Relaxed structures from a DFT study of Ga on Si's site at the Si core of the Frank partial of vacancy type in SiC (P63mc)

They can include metastable forms and reference structures, such as a clean host or a free molecule. Learned potentials proposed many of the starting structures, and made any amorphous part.

The defect in the perfect supercell (C384GaSi383, net moment 1 μB), relaxed in r2SCAN:
768
Lattice="15.992 -20.1532 0 15.992 20.1532 0 0 0 12.3107" pbc="T T T"
Ga 15.995 -20.138 0.013
Si 17.763 -17.616 0.005
C 17.781 -15.72 0.002
Si 15.992 -15.115 -0.001
C 10.661 -13.226 -0.001
C 15.992 -13.222 0
C 21.323 -13.226 0.001
Si 14.215 -12.593 -0.001
Si 19.546 -12.593 0
C 8.884 -10.702 0
C 14.215 -10.698 0
C 19.546 -10.699 0
Si 10.661 -10.076 0
Si 15.992 -10.076 0
Si 21.323 -10.077 0
C 10.661 -8.188 0
C 15.992 -8.187 0
C 21.323 -8.188 -0.001
Si 7.108 -7.559 0.001
Si 12.438 -7.557 0
Si 17.769 -7.557 0
Si 23.1 -7.558 -0.001
C 7.109 -5.665 0.001
C 12.438 -5.662 0
C 17.769 -5.662 -0.001
Si 5.33 -5.041 0.001
Si 10.661 -5.039 0
Si 15.992 -5.039 0
C 5.332 -3.153 0.002
C 10.662 -3.151 0.001
C 15.992 -3.15 0
Si 3.551 -2.523 0.002
Si 8.884 -2.52 0.001
Si 14.215 -2.52 0
Si 19.546 -2.52 -0.001
C 3.553 -0.629 0.005
C 8.886 -0.626 0.002
C 14.216 -0.625 0.001
C 19.546 -0.625 -0.001
Si 5.327 -0.002 0.005
Si 10.662 -0.002 0.002
Si 15.992 -0.001 0
Si 21.323 -0.001 -0.001
C 5.33 1.887 0.002
C 10.662 1.887 0.001
C 15.992 1.887 0
C 21.323 1.887 -0.001
Si 7.106 2.518 0.002
Si 12.438 2.518 0.001
Si 17.769 2.518 0
C 7.108 4.413 0.001
C 12.438 4.412 0
C 17.769 4.412 -0.001
C 23.1 4.413 -0.001
C 28.432 4.417 -0.001
Si 5.33 5.037 0.001
Si 10.661 5.036 0
Si 15.992 5.036 0
Si 21.323 5.036 -0.001
C 10.661 6.924 0
C 15.992 6.924 0
C 21.323 6.924 -0.001
Si 8.884 7.556 0
Si 14.215 7.555 0
Si 19.546 7.555 0
Si 24.877 7.557 -0.001
C 14.215 9.449 0
C 19.546 9.449 0
C 8.884 9.45 0
Si 10.661 10.074 0
Si 15.992 10.073 0
Si 21.323 10.073 0
C 10.661 11.961 -0.001
C 15.992 11.96 0
C 21.323 11.961 0
Si 12.438 12.592 -0.001
Si 17.768 12.593 0.001
C 17.769 14.486 0.001
Si 15.991 15.119 -0.001
C 15.992 17.007 0.001
Si 15.109 -17.616 1.535
C 15.098 -15.72 1.549
Si 13.326 -15.109 1.54
Si 18.659 -15.109 1.54
C 13.324 -13.221 1.539
C 18.659 -13.22 1.542
Si 11.549 -12.594 1.538
Si 16.881 -12.593 1.539
C 11.549 -10.699 1.539
C 16.881 -10.698 1.539
C 22.211 -10.701 1.539
Si 7.996 -10.078 1.539
Si 13.326 -10.076 1.539
Si 18.657 -10.076 1.539
C 7.996 -8.19 1.539
C 13.326 -8.187 1.539
C 18.657 -8.187 1.539
C 23.988 -8.19 1.538
Si 9.773 -7.558 1.539
Si 15.103 -7.557 1.539
Si 20.434 -7.557 1.538
Si 25.765 -7.559 1.538
C 9.773 -5.663 1.539
C 15.103 -5.662 1.539
C 20.434 -5.663 1.538
C 25.765 -5.665 1.537
Si 7.996 -5.04 1.54
Si 13.327 -5.039 1.539
Si 18.657 -5.039 1.538
Si 23.989 -5.04 1.537
C 2.672 -3.163 1.542
C 7.997 -3.152 1.54
C 13.327 -3.151 1.539
C 18.657 -3.15 1.538
C 23.988 -3.152 1.537
C 29.315 -3.164 1.542
Si 6.219 -2.52 1.541
Si 11.55 -2.52 1.54
Si 16.881 -2.52 1.538
Si 22.211 -2.52 1.537
Si 27.542 -2.52 1.537
C 6.222 -0.626 1.542
C 11.551 -0.625 1.54
C 16.881 -0.625 1.539
C 22.21 -0.626 1.538
C 27.528 -0.627 1.545
Si 7.997 -0.002 1.541
Si 13.327 -0.002 1.54
Si 18.658 -0.001 1.538
Si 23.988 -0.001 1.538
Si 29.316 -0.004 1.535
C 2.665 1.888 1.541
C 7.996 1.887 1.54
C 13.327 1.887 1.539
C 18.658 1.887 1.538
C 23.988 1.887 1.537
C 29.321 1.889 1.537
Si 4.439 2.518 1.542
Si 9.773 2.518 1.54
Si 15.104 2.518 1.539
Si 20.435 2.518 1.538
Si 25.767 2.518 1.537
C 4.444 4.414 1.541
C 9.773 4.413 1.539
C 15.104 4.412 1.539
C 20.434 4.412 1.538
C 25.765 4.413 1.538
Si 7.995 5.037 1.54
Si 13.326 5.036 1.539
Si 18.658 5.036 1.538
Si 23.989 5.037 1.538
C 7.996 6.925 1.539
C 13.326 6.924 1.539
C 18.657 6.924 1.538
C 23.988 6.925 1.538
Si 6.218 7.557 1.539
Si 11.55 7.555 1.539
Si 16.881 7.555 1.538
Si 22.212 7.556 1.538
C 11.55 9.45 1.538
C 16.881 9.449 1.539
C 22.211 9.45 1.539
Si 7.996 10.075 1.539
Si 13.327 10.073 1.538
Si 18.657 10.073 1.539
C 13.326 11.961 1.538
C 18.658 11.961 1.539
Si 15.104 12.593 1.538
Si 20.435 12.592 1.539
C 15.103 14.485 1.538
C 20.437 14.484 1.54
Si 13.326 15.108 1.538
Si 18.659 15.11 1.539
Si 16.887 17.637 1.55
C 0.941 -0.664 1.626
Si 2.666 -0.008 1.558
C 15.992 -18.265 3.076
Si 17.768 -17.634 3.078
C 17.769 -15.736 3.078
Si 15.991 -15.108 3.079
C 10.661 -13.226 3.077
C 15.994 -13.22 3.08
C 21.323 -13.226 3.079
Si 14.215 -12.593 3.077
Si 19.546 -12.593 3.079
C 8.884 -10.702 3.078
C 14.215 -10.698 3.078
C 19.546 -10.699 3.079
Si 10.661 -10.077 3.078
Si 15.992 -10.076 3.078
Si 21.323 -10.077 3.078
C 10.661 -8.188 3.078
C 15.992 -8.187 3.078
C 21.323 -8.188 3.077
Si 7.108 -7.559 3.078
Si 12.438 -7.557 3.078
Si 17.769 -7.557 3.078
Si 23.1 -7.558 3.077
C 7.109 -5.665 3.079
C 12.438 -5.663 3.078
C 17.769 -5.662 3.077
C 23.099 -5.664 3.076
Si 5.331 -5.041 3.078
Si 10.661 -5.04 3.078
Si 15.992 -5.039 3.077
Si 21.323 -5.04 3.076
Si 26.654 -5.042 3.076
C 5.334 -3.153 3.08
C 10.662 -3.151 3.079
C 15.992 -3.15 3.077
C 21.322 -3.151 3.076
C 26.652 -3.154 3.077
Si 3.556 -2.519 3.079
Si 8.885 -2.52 3.079
Si 14.215 -2.52 3.078
Si 19.546 -2.52 3.077
Si 24.876 -2.52 3.076
C 3.574 -0.625 3.091
C 8.886 -0.625 3.08
C 14.216 -0.625 3.078
C 19.546 -0.625 3.077
C 24.872 -0.626 3.078
C 30.209 -0.629 3.075
Si 0.013 -0.007 3.084
Si 5.338 -0.001 3.086
Si 10.662 -0.002 3.079
Si 15.992 -0.001 3.078
Si 21.323 -0.001 3.077
Si 26.65 0 3.08
C 5.333 1.888 3.081
C 10.662 1.887 3.079
C 15.992 1.887 3.077
C 21.323 1.887 3.076
C 26.653 1.888 3.077
Si 7.108 2.519 3.08
Si 12.438 2.518 3.078
Si 17.769 2.518 3.077
Si 23.1 2.519 3.076
Si 28.433 2.519 3.074
C 7.109 4.413 3.079
C 12.438 4.412 3.078
C 17.769 4.412 3.077
C 23.1 4.413 3.076
C 28.429 4.415 3.078
Si 5.33 5.037 3.079
Si 10.661 5.036 3.078
Si 15.992 5.036 3.077
Si 21.323 5.036 3.077
Si 26.654 5.037 3.076
C 10.661 6.924 3.078
C 15.992 6.924 3.077
C 21.323 6.925 3.077
Si 8.884 7.556 3.078
Si 14.215 7.555 3.077
Si 19.546 7.555 3.077
Si 24.877 7.557 3.077
C 14.215 9.449 3.077
C 19.546 9.449 3.078
C 8.884 9.45 3.078
Si 10.661 10.073 3.077
Si 15.992 10.073 3.077
Si 21.323 10.074 3.078
C 10.661 11.961 3.077
C 15.992 11.96 3.077
C 21.323 11.962 3.078
Si 12.438 12.591 3.078
Si 17.769 12.593 3.078
C 12.437 14.484 3.078
C 17.769 14.485 3.079
Si 15.99 15.109 3.079
C 15.99 16.989 3.083
Si 14.217 17.631 3.073
Si 15.106 -17.634 4.614
C 15.104 -15.738 4.617
Si 13.327 -15.115 4.615
Si 18.656 -15.115 4.617
C 13.327 -13.226 4.616
C 18.658 -13.225 4.618
Si 11.55 -12.596 4.616
Si 16.881 -12.593 4.617
C 11.55 -10.701 4.616
C 16.881 -10.698 4.617
C 22.211 -10.701 4.617
Si 7.996 -10.078 4.617
Si 13.327 -10.077 4.617
Si 18.658 -10.076 4.617
C 7.996 -8.19 4.617
C 13.327 -8.188 4.617
C 18.657 -8.187 4.616
C 23.988 -8.19 4.616
Si 9.773 -7.558 4.617
Si 15.103 -7.557 4.617
Si 20.434 -7.557 4.616
Si 25.765 -7.56 4.616
C 9.773 -5.663 4.617
C 15.103 -5.662 4.616
C 20.434 -5.663 4.615
C 25.764 -5.666 4.615
Si 7.996 -5.04 4.617
Si 13.327 -5.039 4.616
Si 18.657 -5.039 4.616
Si 23.988 -5.041 4.615
C 2.666 -3.152 4.618
C 7.998 -3.152 4.618
C 13.327 -3.151 4.617
C 18.657 -3.15 4.616
C 23.987 -3.152 4.615
C 29.317 -3.154 4.615
Si 6.221 -2.52 4.618
Si 11.55 -2.52 4.617
Si 16.881 -2.52 4.616
Si 22.211 -2.52 4.615
Si 27.542 -2.521 4.614
C 0.889 -0.626 4.631
C 6.227 -0.626 4.623
C 11.551 -0.625 4.618
C 16.881 -0.625 4.616
C 22.21 -0.626 4.615
C 27.541 -0.626 4.615
Si 2.667 -0.003 4.621
Si 8 -0.001 4.621
Si 13.327 -0.001 4.617
Si 18.657 -0.001 4.616
Si 23.987 -0.001 4.617
Si 29.322 -0.002 4.613
C 2.666 1.887 4.619
C 7.997 1.887 4.619
C 13.327 1.887 4.617
C 18.657 1.887 4.616
C 23.988 1.887 4.615
C 29.319 1.887 4.614
Si 4.442 2.518 4.619
Si 9.773 2.518 4.618
Si 15.104 2.518 4.617
Si 20.434 2.518 4.615
Si 25.766 2.519 4.615
C 4.442 4.414 4.618
C 9.773 4.413 4.617
C 15.104 4.412 4.616
C 20.434 4.412 4.615
C 25.764 4.414 4.616
Si 7.996 5.037 4.617
Si 13.327 5.036 4.616
Si 18.657 5.036 4.616
Si 23.988 5.037 4.615
C 7.996 6.925 4.617
C 13.326 6.924 4.616
C 18.657 6.924 4.616
C 23.988 6.926 4.616
Si 6.219 7.557 4.617
Si 11.55 7.555 4.616
Si 16.881 7.555 4.616
Si 22.211 7.556 4.616
C 11.55 9.449 4.616
C 16.881 9.449 4.616
C 22.211 9.45 4.617
Si 7.996 10.075 4.616
Si 13.327 10.072 4.616
Si 18.658 10.073 4.617
C 13.326 11.959 4.616
C 18.658 11.961 4.617
Si 15.103 12.591 4.617
Si 20.434 12.594 4.617
C 15.102 14.483 4.617
C 20.434 14.488 4.617
Si 13.326 15.111 4.615
Si 18.656 15.113 4.616
Si 16.878 17.634 4.617
C 15.991 -18.264 6.155
Si 17.768 -17.635 6.157
C 17.769 -15.739 6.156
Si 15.992 -15.115 6.155
C 10.662 -13.227 6.155
C 15.993 -13.225 6.155
C 21.323 -13.227 6.156
Si 14.216 -12.595 6.155
Si 19.546 -12.595 6.156
C 8.885 -10.702 6.155
C 14.215 -10.7 6.155
C 19.546 -10.7 6.155
Si 10.662 -10.078 6.155
Si 15.992 -10.076 6.155
Si 21.323 -10.078 6.155
C 10.661 -8.189 6.155
C 15.992 -8.187 6.155
C 21.323 -8.189 6.155
Si 7.107 -7.559 6.156
Si 12.438 -7.557 6.155
Si 17.769 -7.557 6.155
Si 23.099 -7.559 6.155
C 7.108 -5.664 6.156
C 12.438 -5.663 6.155
C 17.769 -5.662 6.155
C 23.099 -5.664 6.154
Si 5.33 -5.04 6.156
Si 10.661 -5.04 6.156
Si 15.992 -5.039 6.155
Si 21.323 -5.04 6.154
Si 26.653 -5.041 6.153
C 5.331 -3.152 6.157
C 10.662 -3.151 6.156
C 15.992 -3.15 6.155
C 21.322 -3.151 6.154
C 26.652 -3.153 6.153
Si 3.553 -2.52 6.156
Si 8.886 -2.52 6.156
Si 14.215 -2.52 6.155
Si 19.546 -2.52 6.154
Si 24.876 -2.52 6.153
C 3.557 -0.626 6.16
C 8.889 -0.626 6.158
C 14.216 -0.625 6.156
C 19.545 -0.625 6.154
C 24.875 -0.626 6.153
C 30.205 -0.627 6.154
Si -0.001 0 6.156
Si 5.333 -0.001 6.159
Si 10.664 -0.001 6.157
Si 15.992 -0.001 6.155
Si 21.322 -0.001 6.154
Si 26.654 -0.001 6.154
C 5.331 1.887 6.158
C 10.662 1.887 6.156
C 15.992 1.887 6.155
C 21.322 1.887 6.154
C 26.653 1.887 6.153
Si 7.107 2.518 6.157
Si 12.439 2.518 6.156
Si 17.769 2.518 6.155
Si 23.1 2.519 6.154
Si 28.432 2.518 6.154
C 7.108 4.413 6.156
C 12.438 4.412 6.155
C 17.769 4.412 6.155
C 23.099 4.413 6.154
C 28.43 4.414 6.154
Si 5.33 5.037 6.156
Si 10.661 5.036 6.156
Si 15.992 5.036 6.155
Si 21.323 5.037 6.154
Si 26.654 5.037 6.154
C 10.661 6.924 6.155
C 15.992 6.924 6.155
C 21.323 6.925 6.155
Si 8.884 7.556 6.155
Si 14.215 7.555 6.155
Si 19.546 7.555 6.155
Si 24.877 7.557 6.155
C 14.215 9.448 6.155
C 19.546 9.449 6.155
C 8.884 9.45 6.155
Si 10.661 10.073 6.155
Si 15.992 10.072 6.155
Si 21.323 10.074 6.155
C 10.661 11.961 6.154
C 15.992 11.959 6.155
C 21.323 11.963 6.156
Si 12.438 12.592 6.154
Si 17.769 12.593 6.155
C 12.437 14.486 6.153
C 17.768 14.487 6.156
Si 15.99 15.11 6.154
C 15.99 16.997 6.155
Si 14.214 17.632 6.153
Si 15.105 -17.634 7.697
C 15.103 -15.738 7.693
Si 13.327 -15.116 7.693
Si 18.656 -15.115 7.696
C 13.327 -13.226 7.694
C 18.658 -13.225 7.694
Si 11.55 -12.596 7.694
Si 16.881 -12.593 7.693
C 11.55 -10.701 7.694
C 16.881 -10.698 7.693
C 22.211 -10.701 7.694
Si 7.996 -10.078 7.694
Si 13.327 -10.077 7.694
Si 18.658 -10.076 7.694
C 7.996 -8.19 7.694
C 13.326 -8.188 7.694
C 18.657 -8.187 7.694
C 23.988 -8.19 7.693
Si 9.773 -7.558 7.694
Si 15.103 -7.557 7.694
Si 20.434 -7.558 7.694
Si 25.765 -7.56 7.693
C 9.773 -5.663 7.694
C 15.104 -5.662 7.694
C 20.434 -5.663 7.693
C 25.764 -5.666 7.692
Si 7.996 -5.04 7.695
Si 13.327 -5.039 7.694
Si 18.657 -5.039 7.693
Si 23.988 -5.041 7.692
C 2.665 -3.153 7.696
C 7.997 -3.152 7.695
C 13.327 -3.151 7.695
C 18.657 -3.15 7.693
C 23.987 -3.152 7.691
C 29.316 -3.155 7.691
Si 6.219 -2.52 7.695
Si 11.55 -2.52 7.695
Si 16.881 -2.52 7.694
Si 22.21 -2.52 7.692
Si 27.541 -2.521 7.691
C 0.887 -0.627 7.681
C 6.225 -0.626 7.696
C 11.551 -0.625 7.696
C 16.881 -0.625 7.694
C 22.209 -0.626 7.692
C 27.539 -0.627 7.691
Si 2.664 -0.002 7.699
Si 7.999 -0.001 7.697
Si 13.328 -0.002 7.695
Si 18.657 -0.001 7.694
Si 23.986 -0.001 7.691
Si 29.319 -0.003 7.695
C 2.665 1.888 7.697
C 7.997 1.887 7.696
C 13.327 1.887 7.695
C 18.657 1.887 7.693
C 23.987 1.887 7.692
C 29.318 1.887 7.693
Si 4.441 2.518 7.697
Si 9.773 2.518 7.695
Si 15.104 2.518 7.694
Si 20.434 2.518 7.693
Si 25.765 2.519 7.693
C 4.442 4.414 7.695
C 9.773 4.413 7.695
C 15.104 4.412 7.694
C 20.434 4.412 7.693
C 25.764 4.414 7.692
Si 7.996 5.037 7.695
Si 13.327 5.036 7.694
Si 18.658 5.036 7.693
Si 23.988 5.037 7.693
C 7.996 6.925 7.695
C 13.326 6.924 7.694
C 18.657 6.924 7.694
C 23.988 6.926 7.693
Si 6.219 7.557 7.694
Si 11.55 7.555 7.694
Si 16.881 7.555 7.694
Si 22.211 7.556 7.693
C 11.549 9.449 7.694
C 16.881 9.449 7.694
C 22.211 9.45 7.694
Si 7.996 10.075 7.694
Si 13.327 10.072 7.694
Si 18.657 10.073 7.694
C 13.326 11.959 7.693
C 18.658 11.961 7.694
Si 15.103 12.591 7.693
Si 20.434 12.594 7.695
C 15.101 14.482 7.692
C 20.434 14.488 7.695
Si 13.325 15.11 7.692
Si 18.656 15.112 7.695
Si 16.877 17.632 7.693
C 15.99 -18.265 9.234
Si 17.766 -17.634 9.238
C 17.768 -15.736 9.235
Si 15.99 -15.109 9.232
C 10.661 -13.226 9.232
C 15.993 -13.22 9.231
C 21.323 -13.227 9.233
Si 14.215 -12.594 9.232
Si 19.546 -12.593 9.232
C 8.884 -10.702 9.233
C 14.215 -10.699 9.233
C 19.546 -10.699 9.232
Si 10.661 -10.077 9.233
Si 15.992 -10.076 9.233
Si 21.323 -10.077 9.233
C 10.661 -8.188 9.233
C 15.992 -8.187 9.233
C 21.323 -8.188 9.232
Si 7.108 -7.559 9.233
Si 12.438 -7.557 9.233
Si 17.769 -7.557 9.233
Si 23.1 -7.558 9.232
C 7.108 -5.665 9.233
C 12.438 -5.663 9.233
C 17.769 -5.662 9.232
C 23.099 -5.664 9.232
Si 5.33 -5.041 9.234
Si 10.661 -5.039 9.233
Si 15.992 -5.039 9.233
Si 21.323 -5.04 9.232
Si 26.653 -5.042 9.23
C 5.333 -3.153 9.234
C 10.662 -3.151 9.234
C 15.992 -3.15 9.233
C 21.323 -3.151 9.232
C 26.65 -3.154 9.229
Si 3.553 -2.52 9.234
Si 8.885 -2.52 9.234
Si 14.215 -2.52 9.233
Si 19.546 -2.52 9.232
Si 24.875 -2.521 9.23
C 3.568 -0.627 9.229
C 8.886 -0.625 9.236
C 14.216 -0.625 9.234
C 19.546 -0.625 9.232
C 24.869 -0.626 9.228
C 30.205 -0.63 9.231
Si 0.005 -0.005 9.231
Si 5.337 0 9.236
Si 10.662 -0.002 9.235
Si 15.992 -0.001 9.233
Si 21.323 -0.001 9.232
Si 26.646 -0.001 9.226
C 5.332 1.888 9.235
C 10.662 1.887 9.234
C 15.992 1.887 9.233
C 21.323 1.887 9.232
C 26.652 1.888 9.229
Si 7.107 2.519 9.235
Si 12.438 2.518 9.234
Si 17.769 2.518 9.233
Si 23.1 2.518 9.232
Si 28.432 2.518 9.235
C 7.108 4.413 9.234
C 12.438 4.412 9.233
C 17.769 4.412 9.232
C 23.1 4.413 9.232
C 28.429 4.415 9.231
Si 5.33 5.037 9.234
Si 10.661 5.036 9.233
Si 15.992 5.036 9.233
Si 21.323 5.036 9.232
Si 26.654 5.037 9.231
C 10.661 6.924 9.233
C 15.992 6.924 9.233
C 21.323 6.925 9.232
Si 8.884 7.556 9.233
Si 14.215 7.555 9.233
Si 19.546 7.555 9.232
Si 24.877 7.557 9.232
C 14.215 9.449 9.233
C 19.546 9.45 9.233
C 8.884 9.45 9.233
Si 10.661 10.073 9.233
Si 15.992 10.073 9.233
Si 21.323 10.074 9.233
C 10.66 11.961 9.232
C 15.992 11.96 9.232
C 21.323 11.962 9.233
Si 12.438 12.591 9.231
Si 17.769 12.592 9.233
C 12.436 14.483 9.229
C 17.768 14.485 9.233
Si 15.989 15.107 9.23
C 15.988 16.988 9.227
Si 14.214 17.628 9.231
C 0.937 -0.668 10.679
Si 15.107 -17.617 10.778
C 15.098 -15.72 10.762
Si 13.326 -15.109 10.769
Si 18.659 -15.109 10.773
C 13.324 -13.221 10.771
C 18.659 -13.221 10.77
Si 11.549 -12.594 10.771
Si 16.88 -12.593 10.772
C 11.549 -10.699 10.772
C 16.881 -10.698 10.772
C 22.211 -10.701 10.772
Si 7.996 -10.078 10.772
Si 13.326 -10.076 10.772
Si 18.657 -10.076 10.772
C 7.996 -8.19 10.772
C 13.326 -8.187 10.772
C 18.657 -8.187 10.771
C 23.988 -8.19 10.771
Si 9.773 -7.558 10.772
Si 15.103 -7.557 10.772
Si 20.434 -7.558 10.771
Si 25.765 -7.56 10.771
C 9.773 -5.663 10.772
C 15.104 -5.662 10.771
C 20.434 -5.663 10.771
C 25.765 -5.665 10.77
Si 7.996 -5.04 10.772
Si 13.327 -5.039 10.772
Si 18.657 -5.039 10.771
Si 23.989 -5.04 10.77
C 2.671 -3.163 10.773
C 7.997 -3.152 10.773
C 13.327 -3.151 10.772
C 18.657 -3.15 10.771
C 23.988 -3.152 10.77
C 29.313 -3.165 10.764
Si 6.218 -2.52 10.774
Si 11.55 -2.52 10.773
Si 16.881 -2.52 10.771
Si 22.211 -2.52 10.77
Si 27.54 -2.521 10.766
C 6.221 -0.626 10.775
C 11.551 -0.625 10.773
C 16.881 -0.625 10.772
C 22.21 -0.626 10.771
C 27.523 -0.627 10.758
Si 2.664 -0.004 10.773
Si 7.997 -0.001 10.775
Si 13.327 -0.002 10.773
Si 18.658 -0.001 10.771
Si 23.988 -0.001 10.77
Si 29.308 -0.006 10.774
C 2.663 1.889 10.775
C 7.996 1.887 10.774
C 13.327 1.887 10.772
C 18.658 1.887 10.771
C 23.988 1.887 10.77
C 29.319 1.888 10.77
Si 4.439 2.519 10.775
Si 9.773 2.518 10.773
Si 15.104 2.518 10.772
Si 20.435 2.518 10.771
Si 25.767 2.518 10.771
C 4.444 4.415 10.772
C 9.773 4.413 10.772
C 15.104 4.412 10.772
C 20.434 4.412 10.771
C 25.765 4.413 10.771
Si 7.995 5.037 10.773
Si 13.326 5.036 10.772
Si 18.658 5.036 10.771
Si 23.989 5.037 10.771
C 7.996 6.925 10.772
C 13.326 6.924 10.772
C 18.658 6.924 10.771
C 23.988 6.925 10.771
Si 6.218 7.557 10.772
Si 11.55 7.555 10.772
Si 16.881 7.555 10.771
Si 22.212 7.556 10.771
C 11.55 9.449 10.771
C 16.881 9.449 10.772
C 22.211 9.45 10.771
Si 7.996 10.075 10.772
Si 13.327 10.073 10.771
Si 18.657 10.073 10.772
C 13.326 11.96 10.771
C 18.658 11.961 10.772
Si 15.104 12.593 10.772
Si 20.435 12.592 10.773
C 15.103 14.485 10.772
C 20.436 14.485 10.773
Si 13.325 15.107 10.767
Si 18.658 15.108 10.773
Si 16.884 17.632 10.757
C 15.991 -18.152 12.309
C 23.1 -5.664 12.309
Si 21.323 -5.04 12.309
Si 26.654 -5.041 12.308
C 21.323 -3.151 12.309
C 26.653 -3.152 12.308
Si 24.877 -2.52 12.308
C 30.101 -0.667 12.303
C 24.874 -0.626 12.309
Si 26.654 -0.002 12.308
C 26.654 1.887 12.309
Si 23.1 2.518 12.309
Si 28.435 2.519 12.309
Si 26.656 5.037 12.309
C 12.437 14.485 12.309
Si 14.199 17.633 12.304
